Computed values

1. polar orthorhombic (Pca21) Hf0.5Zr0.5O2, Hf16Zr16O64 SQS supercell, one configuration, matched to the polar phase's (111) plane at -3% biaxial strain, own lowest-energy orientation: r²SCAN (remark: not checked against measurements) shortest edge of the pseudocubic cell 5.010 Å, middle edge of the pseudocubic cell 5.026 Å, longest edge of the pseudocubic cell 5.193 Å
2. monoclinic (P21/c) ZrO2 with La on 6.25% of the cation sites and compensating vacancies on 1.56% of the O sites, clamped to the polar phase's (001) plane at +1% biaxial strain, in its own lowest orientation, one quasi-random Zr30La2O63 cell: r²SCAN+rVV10 (remark: not checked against measurements) shortest edge of the pseudocubic cell 5.137 Å, middle edge of the pseudocubic cell 5.255 Å, longest edge of the pseudocubic cell 5.353 Å
3. Ce-doped monoclinic ZrO2 (P21/c) with 6.25% of cation sites substituted, σ = 0, single SQS configuration, Zr30Ce2O64: LDA shortest edge of the pseudocubic cell 5.115 Å, middle edge of the pseudocubic cell 5.201 Å, longest edge of the pseudocubic cell 5.263 Å
4. tetragonal (P42/nmc) Hf0.75Zr0.25O2 with uncompensated vacancies on 6.25% of the O sites, stress-free, one quasi-random Hf24Zr8O60 cell: HSE (remark: not checked against measurements) shortest edge of the pseudocubic cell 5.063 Å, middle edge of the pseudocubic cell 5.064 Å, longest edge of the pseudocubic cell 5.168 Å
5. tetragonal (P42/nmc) HfO2 with Pb on 6.25% of the cation sites and compensating vacancies on 3.12% of the O sites, stress-free, one quasi-random Hf30Pb2O62 cell: GGA-PBEsol (remark: not checked against measurements; the tetragonal cell is distorted, and is tetragonal only on average) shortest edge of the pseudocubic cell 5.099 Å, middle edge of the pseudocubic cell 5.108 Å, longest edge of the pseudocubic cell 5.155 Å
6. orthorhombic antipolar HfO2 (space group No. 61, Pbca) containing neodymium on 12.5% of its cation sites and charge-balancing oxygen vacancies on 3.12% of its O sites, σ = 0, single SQS configuration, Hf28Nd4O62: r²SCAN (remark: not checked against measurements) shortest edge of the pseudocubic cell 5.088 Å, middle edge of the pseudocubic cell 5.151 Å, longest edge of the pseudocubic cell 5.254 Å
7. antipolar o-ZrO2 (Pbca) with 6.25% of cation sites occupied by Ga and 6.25% by Nb, σ = 0, single SQS configuration, Zr28Ga2Nb2O64: GGA-PBEsol (remark: not checked against measurements) shortest edge of the pseudocubic cell 4.995 Å, middle edge of the pseudocubic cell 5.052 Å, longest edge of the pseudocubic cell 5.222 Å
8. tetragonal (P42/nmc) ZrO2 with Sc on 12.5% of the cation sites and F on 6.25% of the anion sites, stress-free, one quasi-random Zr28Sc4O60F4 cell: r²SCAN+rVV10 (remark: not checked against measurements) shortest edge of the pseudocubic cell 5.085 Å, middle edge of the pseudocubic cell 5.086 Å, longest edge of the pseudocubic cell 5.204 Å
9. non-polar orthorhombic (Pbcn) HfO2, clamped to the polar phase's (101) plane at +2% biaxial strain, in its own lowest orientation: LDA (remark: not checked against measurements) shortest edge of the pseudocubic cell 4.931 Å, middle edge of the pseudocubic cell 5.077 Å, longest edge of the pseudocubic cell 5.542 Å
10. non-polar orthorhombic (Pbcn) HfO2 with Si on 3.12% of the cation sites and uncompensated vacancies on 3.12% of the O sites, stress-free, one quasi-random Hf31SiO62 cell: r²SCAN (remark: not checked against measurements) shortest edge of the pseudocubic cell 4.898 Å, middle edge of the pseudocubic cell 5.194 Å, longest edge of the pseudocubic cell 5.732 Å
11. monoclinic (P21/c) HfO2 where Al occupies 3.12% of the cation sites and F occupies 1.56% of the anion sites, σ = 0, single SQS configuration, Hf31AlO63F: HSE (remark: not checked against measurements) shortest edge of the pseudocubic cell 5.121 Å, middle edge of the pseudocubic cell 5.156 Å, longest edge of the pseudocubic cell 5.310 Å
12. P21/c monoclinic phase of ZrO2 with Gd dopants at 6.25% of cation sites and charge-neutralizing O vacancies at 1.56% of sites, Zr30Gd2O63 SQS supercell, one configuration, matched to the polar phase's (111) plane at +1% biaxial strain, own lowest-energy orientation: LDA (remark: not checked against measurements) shortest edge of the pseudocubic cell 4.942 Å, middle edge of the pseudocubic cell 5.063 Å, longest edge of the pseudocubic cell 5.286 Å
13. tetragonal ZrO2 (P42/nmc) whose cation sites are 6.25% Gd and 3.12% Ti and whose O sites are 1.56% vacant for charge compensation, σ = 0, single SQS configuration, Zr29Gd2TiO63: HSE (remark: not checked against measurements) shortest edge of the pseudocubic cell 5.099 Å, middle edge of the pseudocubic cell 5.099 Å, longest edge of the pseudocubic cell 5.179 Å
14. monoclinic (P21/c) Hf0.5Zr0.5O2 with Al on 12.5% of the cation sites, Si on 6.25% of the cation sites and compensating vacancies on 3.12% of the O sites, stress-free, one quasi-random Hf13Zr13Al4Si2O62 cell: r²SCAN+rVV10 (remark: not checked against measurements) shortest edge of the pseudocubic cell 5.069 Å, middle edge of the pseudocubic cell 5.108 Å, longest edge of the pseudocubic cell 5.320 Å
15. monoclinic (P21/c) ZrO2 with Ca on 3.12% of the cation sites and compensating vacancies on 1.56% of the O sites, clamped to the polar phase's (111) plane at +3% biaxial strain, in its own lowest orientation, one quasi-random Zr31CaO63 cell: LDA (remark: not checked against measurements) shortest edge of the pseudocubic cell 4.955 Å, middle edge of the pseudocubic cell 5.109 Å, longest edge of the pseudocubic cell 5.326 Å
16. tetragonal (P42/nmc) Hf0.5Zr0.5O2 with Cd on 6.25% of the cation sites and compensating vacancies on 3.12% of the O sites, stress-free, one quasi-random Hf15Zr15Cd2O62 cell: r²SCAN+rVV10 (remark: not checked against measurements; the tetragonal cell is distorted, and is tetragonal only on average) shortest edge of the pseudocubic cell 5.100 Å, middle edge of the pseudocubic cell 5.101 Å, longest edge of the pseudocubic cell 5.150 Å